Calculated properties

compound & space group & system & theory & volume per atom [A^3/atom] \\
\hline
cubic spinel Ge₃N₄ & - & - & PBEsol & 10.0 \\
Hf₃TaTi₂N₆ (hafnium tantalum titanium nitride) & C2/m, No. 12 & -4.5% biaxial strain in the (001) plane & r2SCAN & 10.2 \\